Within PET-OMat-S (machine-learned potential), CuAl (P4/mmm, #123) (remark: doubtful: it relaxed to a cell whose proportions differ from the given one's by over 8%) is found to have a bulk modulus B of 111 GPa.
TiZrS$_{4}$ (P$\bar{3}$m1, #164) was studied in HSE06 (remark: doubtful: the step to a band edge, which was taken from another method's bands, may not hold here), where its calculated minimum vertical band gap equals 1.054 eV.
Within MACE-MPA-0 (machine-learned potential), Sn$_{2}$In$_{2}$Au (Aea2, #41) ((001) in-plane biaxial strain of +1.5%) is found to have a strain energy E$_{s}$ of 1.575 meV/atom and a mean in-plane normal stress in the tension-positive convention of 0.638 GPa.
Within PBE, CdCO$_{3}$ (R$\bar{3}$c, #167) (at the lattice parameters of MgCO$_{3}$) is found to have a lowest Γ-point phonon frequency excluding acoustic modes (imaginary reported as negative) of -131.8 1/cm.
NbTa$_{2}$N$_{3}$ (P$\bar{6}$2m, #189) (uniaxially strained by +3% along [0001]) was studied in PBEsol, where its average lateral strain equals -0.629 %.
Within r2SCAN, W$_{3}$SO$_{12}$ (Pmmm, #47) is found to have a N(E) within ~0.4 eV of E$_{F}$ of 0.194 states/eV per atom.
Within PBE, MnLi$_{3}$Ge$_{4}$ (P$\bar{1}$, #2) is found to have a calculated E$_{CBM}$ − E$_{VBM}$ over the mesh k-points only (may exceed the true E$_{g}$, taken as 0 if below 0.1 eV) of 0.00 eV.
An ultrathin sheet of TiZrSeS$_{3}$O$_{2}$ (+4% in-plane biaxial strain) was studied in PBEsol, where its directionally averaged hole effective mass (harmonic mean) equals 0.412 m_e, its strain energy E$_{s}$ equals 23.37 meV/atom and its average in-plane stress (tensile positive) equals 4.361 N/m.
C15 TiCo2 (Fd-3m) (-3% uniaxial strain along [001]) was studied in PBEsol, where its total DOS at the Fermi energy equals 1.443 states/eV per atom, its strain energy E$_{s}$ equals 9.324 meV/atom and its longitudinal stress in uniaxial tension (+) or compression (−) equals -7.951 GPa.
GaAlP2 (P3m1) (at 20 GPa) was studied in PBE+D3, where its V/N equals 17.4 A^3/atom.
ZrHfO$_{4}$ (Pmmn, #59) ((001) in-plane biaxial strain of -1%) was studied in PBEsol, where its V/N equals 10.8 A^3/atom.
Within PBE, Sc3GaSi (Pm-3m) is found to have a lowest Γ-point phonon frequency excluding acoustic modes (imaginary reported as negative) of -28.72 1/cm.
ZnS (P6$_{3}$mc, #186) ((0001) in-plane biaxial strain of +0.8%) was studied in Stillinger-Weber (force field), where its strain energy E$_{s}$ equals 0.800 meV/atom and its mean in-plane normal stress in the tension-positive convention equals 0.769 GPa.
TiCs$_{4}$Se$_{4}$ (P$\bar{4}$3m, #215) was studied in PET-OMAD-S (machine-learned potential), where its lowest Γ-point phonon frequency excluding acoustic modes (imaginary reported as negative) equals 20.82 1/cm.
VTaN$_{2}$ (P$\bar{6}$m2, #187) (12 GPa) was studied in LDA, where its N(E) within ~0.2 eV of E$_{F}$ equals 0.111 states/eV per atom.
Within PBEsol, hcp Ti ((10$\bar{1}$0) in-plane biaxial strain of -0.8%) is found to have a N(E) within ~0.2 eV of E$_{F}$ of 1.019 states/eV per atom and a Fermi-surface average of v$_{F}$ of 2.668 10⁵ m/s.